Task: estimate the r²SCAN+rVV10 result for orthorhombic Cu(NH3)2Cl2 in #63.
Answer: hole mass (along c) 0.63 m_e

Task: estimate the r²SCAN+rVV10 result for Y5Ga2Bi2 in Cmce.
Answer: resistivity times mean free path along worst axis 238 ×10⁻¹⁶ Ω m² and spin polarisation of current 83 %

Task: estimate the HSE06 hybrid DFT result for orthorhombic SnB4S7 in #31.
Answer: computed least direct gap 3.16 eV, computed band gap with spin-orbit coupling 2.96 eV and computed least direct gap with spin-orbit coupling 3.14 eV

Task: estimate the r2SCAN meta-GGA result for Li4Yb3Si2N6 in C2/m.
Answer: nearest neighbours (Si–N) 1.71 Å, nearest neighbours (Li–N) 1.95 Å and nearest neighbours (Yb–N) 2.41 Å

Q: What does r2SCAN meta-GGA give for tetragonal YMnRhGe2 in #119?
A: The net moment is 0.00 μB per atom.

Q: What does r2SCAN meta-GGA give for tetragonal RuNbO4 in #109?
A: The reflectance (450 nm) is 31 %, the reflectance (550 nm) is 29 %, the reflectance (633 nm) is 31 % and the reflectance (650 nm) is 31 %.

Q: What does r2SCAN meta-GGA give for tetragonal Ca2Pt4ZnGa3 in #115?
A: The elastic constant (C11) is 144 GPa, the elastic constant (C12) is 96.9 GPa, the elastic constant (C13) is 104 GPa, the elastic constant (C33) is 174 GPa, the elastic constant (C44) is 37.0 GPa and the elastic constant (C66) is 48.7 GPa.

Q: What does r²SCAN+rVV10 give for triclinic CsTe3Se in #2?
A: The nearest neighbours (Te–Se) is 2.61 Å, the nearest neighbours (Te–Te) is 2.78 Å and the nearest neighbours (Cs–Se) is 3.62 Å.

Task: estimate the r2SCAN meta-GGA result for tetragonal ordered NiIn0.2Al0.8 in #123 (remark: metallic, and in good metals electrons carry most of the heat).
Answer: bulk over shear modulus 2.33, longitudinal sound speed 6.15 km/s, transverse sound speed 3.21 km/s, mean sound speed 3.59 km/s, Debye temperature 462 K and minimum lattice thermal conductivity 1.3 W/(m K)

Task: estimate the r2SCAN meta-GGA result for monoclinic Nb2Cr4Si3C3 in #15.
Answer: resistivity times mean free path along worst axis 24.0 ×10⁻¹⁶ Ω m²

Task: estimate the r²SCAN+rVV10 shifted to the HSE06 gap result for LaPuH2Cl4 in P-6m2.
Answer: refractive index at 589 nm (across c) 1.93 and refractive index at 589 nm (along c) 1.81

Task: estimate the r2SCAN meta-GGA result for Rh2TaGe in I4/mmm.
Answer: electrons per atom (filled shells, Rh 4d) 8.3, band centre from the Fermi level (filled shells, Rh 4d) -3.31 eV, electrons per atom (filled shells, Ta 5d) 3.9, band centre from the Fermi level (filled shells, Ta 5d) -3.59 eV, electrons per atom (filled shells, Ge 4s) 1.3 and band centre from the Fermi level (filled shells, Ge 4s) -10.17 eV

Task: estimate the r²SCAN shifted to the HSE06 gap result for orthorhombic Ca3FeN3 in #63.
Answer: refractive index at long wavelengths 2.52, electronic permittivity 6.34, refractive index at 589 nm 2.41, birefringence at long wavelengths 0.423, birefringence at 589 nm 0.178 and onset of direct absorption at 1 per μm 1.85 eV

Q: What does r2SCAN meta-GGA give for monoclinic MgB2S4 in #14?
A: The nearest neighbours (B–S) is 1.91 Å and the nearest neighbours (Mg–S) is 2.47 Å.

Task: estimate the r2SCAN meta-GGA result for orthorhombic Zr3NiO in #63.
Answer: mean Bader charge (Zr) 1.19 e, mean Bader charge (Ni) -2.05 e and mean Bader charge (O) -1.51 e

Task: estimate the r²SCAN+U result for cubic Ba2LaFeO6 in #225.
Answer: volume 14.8 Å³ per atom